Crystal & Symmetry & Case & Theory & DOS near E$_F$ (about ±0.4 eV) [states/eV per atom] \\
\hline
Pt3 S2 Se4 & P3m1, no. 156 & neutral platinum monovacancy (V$_\text{Pt}$) (site 3 of 3), 36-atom cell & rev-vdW-DF2 & 0.361 \\
C1 N2 Nb2 Ta1 & Imm2, no. 44 & under +1.5% of biaxial strain in the (001) plane (on the ordered crystal's own axes) & PBE & 0.391 \\
B4 Nb1 Ti1 & P6/mmm, no. 191 & sulfur on the boron site (S$_\text{B}$), 1 in 16 & r2SCAN & 0.337 \\
W3Ag & P2/m & - & PBEsol & 0.637 \\